Computed values

Compound, Symmetry, Theory, Result
V4MnFe3, P4/mmm, r²SCAN, interband imaginary permittivity ε″ at 0.5 eV 119; interband imaginary permittivity ε″ at 0.75 eV 41; interband imaginary permittivity ε″ at 1 eV 22; interband imaginary permittivity ε″ at 1.25 eV 21; interband imaginary permittivity ε″ at 1.5 eV 21; interband imaginary permittivity ε″ at 2 eV 17
BaCuAg, P-6m2, r²SCAN, EFG Vzz (Ba) -3.65 ×10²¹ V/m²; barium electric field gradient (EFG) asymmetry parameter 0.00; abs(CQ) for Ba 20.8 MHz; highest zero-field quadrupole resonance frequency of the Ba nuclei 10.4 MHz; EFG Vzz (Cu) 4.64 ×10²¹ V/m²; copper electric field gradient (EFG) asymmetry parameter 0.00
YSc2Pt3, P4/mmm, r²SCAN, average net Bader charge per Y atom 1.73 e; average net Bader charge per Sc atom 1.68 e; average net Bader charge per Pt atom -1.70 e
La3Pd3Bi4, I-43d, r2SCAN+rVV10, interband imaginary permittivity ε″ at 3 eV 16; interband imaginary permittivity ε″ at 5 eV 8.8